DFT results

1. Pb3Sc5 [P6_3/mcm, hexagonal]: optB88-vdW density of states within about 0.4 eV of the Fermi level 0.783 states/eV per atom